{"compound": "α-TiCl3", "space_group": "R-3", "system": "2D form, 3-layer-thick film", "method": "DFT-LDA", "calculated band-gap energy [eV]": 0.00}
{"compound": "Pd", "system": "thin film exposing the (111) face, thickness ≈ 11 Å, Ni substituted for the outermost Pd", "method": "GGA-PBEsol", "net magnetic moment μ [μB per atom]": 0.53}
{"compound": "(010)-oriented In3PSb2 surface", "space_group": "Imm2", "system": "d_slab = 20.1 Å", "method": "DFT-LDA", "remark": "doubtful: the gap is so narrow that the bands may be crossed or inverted", "calculated band-gap energy [eV]": 0.11}
{"compound": "3C-SiC", "space_group": "F-43m", "system": "neutral C vacancy, 54-atom cell", "method": "GGA-PBE", "remark": "doubtful: the moment doesn't fit the electron count, so bands are partly filled on this k-mesh", "M_tot per cell [Bohr magnetons]": 0.664, "maximum spin magnetic moment on a single atom [Bohr magnetons]": 0.024}
{"compound": "(100)-oriented Au3Bi surface", "space_group": "Pmmn", "system": "d_slab = 9.3 Å", "method": "PBE+D4", "remark": "doubtful: it includes the strain energy of another functional's geometry", "surface energy per unit area [J/m2]": 1.08}
{"compound": "rhombohedral Sb", "space_group": "R-3m", "system": "(0001) surface, 7.4 Å film", "method": "PET-OMat-S (machine-learned potential)", "surface energy per unit area [J/m2]": 0.17}
{"compound": "Hf2NbN3", "space_group": "Immm", "system": "(001) surface, 14.2 Å film", "method": "SevenNet-l3i5 (machine-learned potential)", "surface energy per unit area [J/m2]": 2.25}
{"compound": "B3C6PN2", "space_group": "P1", "method": "GGA-PBEsol", "formation energy per atom [eV atom⁻¹]": 0.01}
{"compound": "(001)-oriented W2MoSi6 surface", "space_group": "C222", "system": "d_slab = 6.6 Å", "method": "GGA-PBEsol", "mean NN distance [Å]": 2.516, "distance between the top and bottom atomic planes of the slab [Å]": 4.523, "separation of the closest pair of atoms [Å]": 2.442}
{"compound": "CsBi2", "space_group": "Fd-3m", "system": "Sb substituting for Bi, 1 in 16", "method": "GGA-PBE", "remark": "doubtful", "DOS within ~0.4 eV of E_F [states/eV per atom]": 0.455}
{"compound": "In3GaSe3S", "space_group": "P3m1", "system": "Se_S^0 defect, 32 atoms per supercell", "method": "r2SCAN+D3(BJ)", "mean outward NN displacement Δr around the defect [Å]": 0.034, "greatest distance moved by any host atom [Å]": 0.037}
{"compound": "Sb4S3Te3", "system": "neutral S-on-Te antisite (site 1 of 3) in a sheet, 20-atom cell", "method": "HSE06@PBE", "remark": "doubtful", "ionization potential (IP) [eV]": 5.39}
{"compound": "Rb3AuGe4", "space_group": "Pmmn", "method": "PW91", "remark": "doubtful: it includes the strain energy of another functional's geometry", "formation energy per atom [eV atom⁻¹]": -0.27}
{"compound": "TiPdNi2Si4", "space_group": "Pm", "method": "LAK", "DOS within ~0.4 eV of E_F [states/eV per atom]": 0.490}
{"compound": "Li2TaNbS6", "space_group": "R3", "method": "GGA-PBEsol", "lattice parameter along the a axis [Å]": 6.151, "c [Å]": 17.41, "ρ [g cm⁻³]": 4.192, "mean NN distance [Å]": 2.378, "average distance d_avg from Li to the 6 nearest atoms [Å]": 2.564}
{"compound": "LiAg3", "space_group": "P63/mmc", "system": "Zn_Li defect, doped with 25% zinc and biaxially strained by +3% in the (0001) plane", "method": "GGA-PBEsol", "remark": "doubtful", "DOS within ~0.4 eV of E_F [states/eV per atom]": 0.260}